With r2SCAN ΔSCF, we obtain for an In atom (with a share of the trapped electrons; neighbours O at 2.11, 2.24, 2.24 and 2.27 Å; nearest metal In at 2.87 Å; 3.12 Å from the defect) at interstitial H (charge -1; as a hydroxyl; nearest metals In at 2.6 Å, In at 2.7 Å, In at 3.0 Å, In at 3.1 Å and In at 3.2 Å) in am-In2O3 (remark: not checked against measurements; a learned potential made the glass; it may ionize in a larger cell; metals trap two of the electrons, and in HSE06 such forms are almost never as stable as charge +1; includes a lasting rearrangement of the glass; without the cell's charged background, about 0.2 eV higher per unit of positive charge) an In 3d BE shift vs. mean In BE of the defect-free film of -0.24 eV.

With r²SCAN, we obtain for an O atom (bonded to 2 In and 1 Ga; 2.99 Å from the defect) at an O vacancy (charge +2; the missing O was bonded to 2 In and 2 Zn; nearest metals In at 2.2 Å, In at 2.3 Å, Zn at 2.4 Å, Zn at 2.8 Å and Zn at 3.0 Å) in amorphous In-Ga-Zn oxide (In:Ga:Zn = 3:1:1) (remark: such values missed their lab check; a learned potential made the glass) a ¹⁷O quadrupolar coupling constant C_Q of 2.79 MHz and a quadrupolar asymmetry of 0.69.

With transition-state theory on HSE06-D3(BJ)//r2SCAN+rVV10, we obtain for the reaction Si-H* + SiMe3(NMe2) → Si-NMe2* + SiHMe3 (SiMe3(NMe2) = (dimethylamino)trimethylsilane) on Si(100)(2×1) saturated with one NH2/H pair per dimer (all NH2 on one side of the row) (1.18 nm² surface unit cell, gas-phase pressure of 10 Pa) (remark: r2SCAN+rVV10 missed its lab check on sticking probabilities; a higher saddle may lie on the way; an unconfirmed saddle; from a constrained structure, not a true saddle; with estimated vibrations) a log₁₀ of the net reaction rate per surface site (s⁻¹) at 150 °C, side reactions ignored of -14.6, a log₁₀ of the net reaction rate per surface site (s⁻¹) at 250 °C, side reactions ignored of -12.6, a log₁₀ of the net reaction rate per surface site (s⁻¹) at 350 °C, side reactions ignored of -11.1 and a log₁₀ of the net reaction rate per surface site (s⁻¹) at 450 °C, side reactions ignored of -10.1.

Calculations on diffusion of the Ru self-interstitial along the Σ5 (210)[001] symmetric tilt grain boundary in CsCl-type RuAl with r²SCAN (remark: not checked against measurements; the defect's lowest form includes an antisite, and might come apart) yield a migration energy along [001] of 0.95 eV, a migration energy along [1-20] of 1.95 eV, an excess migration barrier over bulk for the easiest direction of 0.88 eV and a migration barrier in the easiest direction minus the bulk's, plus the segregation energy of -1.75 eV.

With ωB97M-V//ωB97X-D3(BJ), we obtain for the gas-phase abstraction SnCl4 + CH3 → SnCl3 + CH3Cl a κ_Eckart (highest TS, 100 °C) of 1.2, a κ_Eckart (highest TS, 200 °C) of 1.1, a κ_Eckart (highest TS, 300 °C) of 1.1 and a κ_Eckart (highest TS, 400 °C) of 1.1.

Calculations on one HCl molecule in hydrogenated amorphous silicon, with 10% H (modelled as H12Si108) (at one cell's lowest site, centred 2.38 Å from the nearest atom of the undisturbed glass, closest contact H to Si 2.23 Å) with r2SCAN on r2SCAN+rVV10 geometries (remark: not checked against measurements; a learned potential made the glass; for the intact gas, which may also react with the glass) yield a solution energy E_sol (gas-phase reference, negative = bound) of 0.11 eV.

With ωB97M-V//r2SCAN+rVV10, we obtain for the reaction O-H* + HfCl4 → O-HfCl3* + HCl at a full inhibitor layer of butylphosphonic acid (bound by BuPO3H2 + OH* → PC4H10O3* + H2O; 4.7 per nm²), less one molecule per cell, on amorphous Ta2O5 with 4.7 OH/nm² (1.27 nm² supercell) (remark: not checked against measurements; one patch of a glass that a learned potential made; the reference layer relaxed to a lower form; the slab has a lower form) a reaction energy from the separated reactants to the separated products of 0.35 eV.

Calculations on the gas-phase dissociation Nb(NtBu)F⁺ → Nb(NtBu)⁺ + F with ωB97M-V//ωB97X-D3(BJ) (remark: not checked against measurements) yield a ΔE_diss(0 K) of 5.50 eV.

Calculations on the transition state in the aqueous cleavage of the Si-O bond of Si(CH3)3-OSi(OH)3 (a cluster model of a silylated oxide or low-k film) by H3PO4 (3 further explicit waters, etchant at 1 mol/L, direct path with no adduct; at this point: Si-O forms, Si-O breaks and H transfer) with ωB97M-V/SMD//B3LYP-D4 yield a Si-O Wiberg bond order (bond to the leaving group) of 0.36, an intrinsic atomic orbital (IAO) charge on the Si center of 1.49 e, an IAO-derived partial atomic charge on the O being displaced of -0.95 e and a Si-O Wiberg bond order (forming bond) of 0.35.

With B2GP-PLYP-D3(BJ)//ωB97X-D3(BJ), we obtain for the gas-phase dissociative electron attachment e⁻ + Ge(NMe2)2 → Ge(NMe2)⁻ + NMe2 (remark: not checked against measurements; a ground state's spin is unsure) a thermochemical onset at 0 K of 2.68 eV.

Calculations on a parallel bilayer of MoS2 with its upper layer shifted 5/12 of the cell's long diagonal from AbA AbA stacking (under a vertical pressure of 0.5 GPa, sites lettered from the bottom, anions in capitals, AbA BcB is at 1/3) with r2SCAN+rVV10 (remark: not checked against measurements) yield a relative enthalpy ΔH with respect to AbA BcB stacking of 9.81 meV per unit cell, a distance from the top atomic plane of the lower layer to the bottom atomic plane of the upper layer of 3.104 angstrom and a Δφ (electrostatic potential in vacuum, above minus below) of -40.2 mV.

With ωB97M-V//ωB97X-D3(BJ), we obtain for gaseous Al(SiH3) (name: (silyl)aluminium) a ΔE_relax (cation, neutral geometry → cation geometry) of -0.25 eV and an E(anion, optimized) − E(anion, neutral geometry) of -0.08 eV.

Calculations on the ligand transfer F* + SiBr4 → Br* + SiFBr3, which hands Br to a top Zn atom (originally bonded to 4 F and 1 O) on fluorinated wurtzite ZnO(10-10), with 11.9 F per nm² (1.34 nm² cell) with HSE06-D3(BJ)//r2SCAN+rVV10 (remark: not checked against measurements; the surface is metastable, as it has a lower form) yield a reactant adsorption energy before reaction (negative means binding) of -0.67 eV, a reaction energy from the separated reactants to the separated products of -1.26 eV, a reaction energy to the adsorbed products, referenced to the separated reactants, excluding desorption of -1.87 eV and a ΔE_des of the gaseous product of 0.61 eV.

Calculations on a Ga atom (bonded to 4 O; 3.46 Å from the defect) at an O vacancy (charge +2; the missing O was bonded to 2 In and 1 Ga; nearest metals In at 2.0 Å, In at 2.4 Å, Ga at 2.6 Å, Ga at 3.0 Å and Ga at 3.4 Å) in amorphous mixed oxide of indium, gallium and zinc in the atomic proportions 3:2:1 with HSE06 on r2SCAN geometries (remark: such values missed their lab check; a learned potential made the glass) yield a ⁷¹Ga quadrupole coupling constant (C_Q) of 10.1 MHz.

With r2SCAN+rVV10, we obtain for interstitial H at the coincidence interface of Al-terminated θ-CuAl2(001) with two sheets of graphene (1 solute per 1.08 nm², 3:20 surface-cell coincidence, twist 15°, graphene strain 3.5% and -0.4%) (remark: not checked against measurements; an idealized interface, with no sites tried inside the graphene) a fracture-surface segregation energy of an interstitial solute relative to bulk CuAl2, solute on the CuAl2 side (negative if bound) of -0.49 eV.

With RPBE, we obtain for C at the Ir(111)/TaN(0001) coincidence interface with N-terminated WC-type TaN (Γ = 1/1.02 atoms/nm², 16:13 interface supercell, twisted by 13.9°, TaN lattice strained 2.7% and 2.7%) (remark: not checked against measurements; an idealized interface, with no sites tried inside the TaN) a minimum segregation energy over all sites, relative to an interstitial site in bulk Ir (negative if bound) of -1.21 eV.

Calculations on the reaction Al* + 3 F* + 2 NMe3(g) → AlF3(NMe3)2(g) at the added Al atom (originally bonded to 5 F) on α-AlF3(01-12) with a single AlF3 ad-unit (1.92 nm² surface cell) with rev-vdW-DF2//r2SCAN+rVV10 (remark: not checked against measurements) yield an overall reaction energy, normalised to the number of atoms removed of 0.04 eV.

Calculations on the reaction Ge2H6(g) → GeH3* + GeH3* (dissociative adsorption) at the two atoms of one dimer (bare Si and bare Si) on otherwise H-covered Si(001)-2×1, with one As atom in the nearest like top site that isn't bonded to the site (no H on As, 2.36 nm² cell) with HSE06-D3(BJ)//r2SCAN+rVV10 (remark: not checked against measurements) yield a reactant adsorption energy (negative if bound) of -0.74 eV and an E_rxn (product vs. separated reactants) of -2.90 eV.

With PBEsol, we obtain for YIr2Si2 in P4/nmm, tetragonal (r2SCAN lattice parameters and atomic positions) a v_F (Fermi-surface average) of 5.04 ×10⁵ m/s.

With RPBE, we obtain for an Al monovacancy (VAl) in HfAl in Cmcm, orthorhombic (remark: the same calculation in r2SCAN missed its lab check on diffusion in compounds) a migration barrier along the a axis of 1.59 eV, a total activation enthalpy of diffusion along [100], ΔH_f + ΔH_m, at stoichiometry and 300 °C of 3.60 eV, a c-axis migration barrier of 0.89 eV and an activation energy for diffusion along c (formation + migration), stoichiometric crystal at 300 °C of 2.89 eV.

With LAK on r2SCAN geometries, we obtain for an O atom (bonded to 3 In; 3.06 Å from the defect) at an O vacancy holding one H (charge -1; as H on metal; the missing O was bonded to 4 In; nearest metals In at 2.2 Å, In at 2.2 Å, In at 2.2 Å, In at 2.3 Å and In at 3.6 Å) in amorphous In-Ga-Zn oxide (In:Ga:Zn = 10:1:1) (remark: such values missed their lab check; a learned potential made the glass; it may ionize in a larger cell; metals trap two of the electrons, and in HSE06 such forms are almost never as stable as charge +1) a ¹⁷O quadrupolar coupling constant C_Q of 4.24 MHz.

With r2SCAN+rVV10, we obtain for H2O adsorbed on GaAs(110) with one OH on each top Ga and one H on each top As (coverage 0.74 per nm², reacted: split into OH2 (with H from the surface, unbound) and H (on O), 1 O-H bond opened) (remark: not checked against measurements; the surface is metastable, as it has a lower form; other products may be lower) a reactive adsorption energy from the gas (negative if exothermic) of -1.12 eV.

With RPBE//rev-vdW-DF2, we obtain for the reaction C2H6* → 2 CH3* on Ni-terminated δ-Ni2Si(100) (axes b < a < c) an intrinsic activation energy of the surface step, from the adsorbed reactant of 2.11 eV and an E_TS − E(gas-phase reactant) of 2.19 eV.

Calculations on the reaction Ti-O + H2 → Ti-H + H-O of one molecule with one Ti-O bond in TiO2 in non-crystalline form (attack at the Ti of one TiO6 unit, on a typical 2.22 Å bond whose leaving O is shared by 4 Ti at 101°, 109° and 141° to it) with rev-vdW-DF2 on r2SCAN+rVV10 geometries (remark: not checked against measurements; a learned potential made the glass; the search is unsure in glasses with a metal; includes a lasting rearrangement of the glass) yield an E(pre-reaction complex) − E(empty glass) − E(free molecule) of 0.29 eV.